DFT results

formula & symmetry & case & method & result \\
\hline
Ti4Ni3Pt3 & C2/m & 2 + 2 superlattice & r2SCAN meta-GGA & mean interatomic distance between platinum and its 12 nearest neighbouring atoms 2.773 Å; mean interatomic distance between nickel and its 12 nearest neighbouring atoms 2.679 Å \\
WPtRhCo & Pma2, orthorhombic & m/n superlattice, m = 2, n = 2 & r2SCAN meta-GGA & mean interatomic distance between platinum and its 12 nearest neighbouring atoms 2.709 Å \\
CoCuPtAl2 & Pmn21 & 2 + 2 superlattice & r2SCAN meta-GGA & mean interatomic distance between platinum and its 12 nearest neighbouring atoms 2.701 Å \\
VPdPt4 & C2/m, monoclinic & - & r2SCAN meta-GGA & mean interatomic distance between platinum and its 12 nearest neighbouring atoms 2.757 Å \\